Simulation summary

crystal, symmetry, method, remark, result
monoclinic ZnGe2O5, #15, DFT-PBEsol, doubtful, hole eff. mass (directional harmonic avg.) 2.377 mₑ
Co4Sb3AsS4, P1, DFT-r2SCAN, -, effective mass of electrons 2.36 mₑ